Calculated properties

formula & symmetry & system & theory & remark & result \\
\hline
amorphous SiO2 with 4.1 OH per nm² & - & Hf(NO3)4 adsorbed on a full inhibitor layer of (dimethylamino)trimethylsilane (bound by SiMe3(NMe2) + H* → SiC3H9* + C2H7N; 2.8 per nm²), 1.45 nm² cell, gas at 10 Pa & transition-state theory on rev-vdW-DF2//r2SCAN+rVV10 & not checked against measurements; one patch of a glass that a learned potential made; the slab has a lower form; with estimated vibrations & log10 of the equilibrium fractional coverage by the intact molecule, ignoring reactions (250 °C) -9.2 \\
Ir (iridium) & #225 & Rh_Ir at the unstable stacking fault along the 1/6[11-2] slip path on (111) & PBEsol on r2SCAN geometries & not checked against measurements & segregation energy (on the site nearest the fault plane, negative if bound) -0.051 eV \\
F-43m GaAs containing 3.4×10²⁰ cm⁻³ of Be_Ga defects (1.56% of Ga sites) & - & neutral dopants arranged periodically, fixed undoped r2SCAN cell, without spin-orbit interaction & TASK on r2SCAN geometries & the same calculation in HSE06 missed its lab check & rise of the absorption edge 0.290 eV; optical effective mass of the holes 0.389 m_e; unscreened plasma energy 1.10 eV \\
amorphous multicomponent oxide with In, Ga and Zn cations in a mole ratio of 4:2:3 & - & Zn atom (bonded to 4 O at 1.86 to 2.13 Å), sample 3, generated by quenching, no defect introduced & r2SCAN with semicore states & such values missed their lab check; a learned potential made the glass & quadrupole coupling C_Q of ⁶⁷Zn 26.7 MHz \\
Zr$_3$Cu$_4$Si$_2$ & #189 & r2SCAN-relaxed structure & r2SCAN with spin–orbit coupling & - & mean Fermi velocity 2.85 ×10⁵ m/s \\
amorphous multicomponent oxide with In, Ga and Zn cations in a mole ratio of 3:2:1 & - & In atom (bonded to 5 O; 3.96 Å from the defect) at an O vacancy (charge 0; the missing O was bonded to 3 In and 1 Ga; nearest metals Ga at 1.4 Å, In at 1.8 Å, In at 2.3 Å, In at 2.9 Å and Ga at 3.7 Å) & LAK on r2SCAN geometries & such values missed their lab check, which had only other elements; a learned potential made the glass; the structure isn't a minimum in HSE06 & quadrupole coupling C_Q of ¹¹⁵In 214 MHz \\
B on Se's site in free-standing monolayer InSe & - & - & rev-vdW-DF2 & not checked against measurements & formation energy when neutral (from α-B and solid Se) 4.26 eV \\
rutile cell of 16 TiO$_2$ formula units in which 1 Ba and 2 Ta occupy Ti sites & - & minimum-energy configuration among those tried, relaxed to σ = 0, SG P1, ideal rutile axes a ≤ b, one domain, 0 K, constant strain & LDA & the same calculation in r2SCAN+rVV10 missed its lab check; the rutile cell is partly reconstructed; the rutile cell can't hold a distortion that may lower it; the cell is polar, so this may be a frozen ferroelectric's response; undoped rutile TiO2 comes out much too soft & mean static permittivity 144; static permittivity along a 93.4; static permittivity along b 115; static permittivity along c 223 \\
free pair of neutral xenon and barium atoms & - & most stable electronic state found, E = 0 for the dissociated atoms & scalar-relativistic ωB97M-V & not checked against measurements & interaction energy (3.75 Å apart) 0.126 eV; interaction energy (4 Å apart) 0.065 eV; interaction energy (4.4 Å apart) 0.008 eV \\
[Ru(H$_2$O)$_6$]²⁺ + C$_3$H$_4$N$_2$ ⇌ [Ru(C$_3$H$_4$N$_2$)(H$_2$O)$_5$]²⁺ + H$_2$O in water & - & ligand, in any protonation state: imidazole & DLPNO-CCSD(T)/CBS//B3LYP-D4 plus ωB97M-V/SMD solvation with no outer waters & the same calculation in ωB97M-V/SMD missed its lab check; the method's mean absolute error on like measurements is 9.5 log units & log10 of the binding constant at 25 °C 10.2 \\
wurtzite Al$_{0.67}$Sc$_{0.33}$N alloyed with Y at 12.5% of the cation sites & - & stress-free, Al$_{26}$Sc$_{16}$Y$_6$N$_{48}$ SQS supercell, one configuration, monodomain & HSE06 & not checked against measurements & elastic constant C11 269 GPa; elastic constant C12 148 GPa; elastic constant C13 130 GPa; elastic constant C33 180 GPa; elastic constant C44 100 GPa \\
clean α-Al$_2$O$_3$(0001) surface & - & ordered monolayer of the phosphonic acid C12H11O3P (R-PO(OH)2 → RPO3H* + H*, R = biphenyl-4-yl, H* on a surface anion) & r2SCAN+rVV10 on rev-vdW-DF2 geometries & not checked against measurements; a small difference, which magnifies errors; at one density or more, protons moved, so the layer isn't quite the equation's product; at one density or more, includes a rearrangement of the surface & reaction energy per added molecule (on going from 2.56 to 3.41 per nm², negative if favourable) -2.1 eV; reaction energy per added molecule (on going from 3.41 to 5.11 per nm², negative if favourable) -4.5 eV \\